With r²SCAN, we obtain for tetragonal Ho2MgSi2 (holmium magnesium silicide) [No. 127] (element: Mg) a mean screening shift of Mg 2p3/2 of 0.34 eV.